Calculated properties

DFT (PBEsol) predicts that tetragonal RuPt₂Ni intermetallic (P4/mmm) (uniaxial ε_[110] = -3.6%, ε⊥ = 0) has a calculated band gap of 0.0 eV.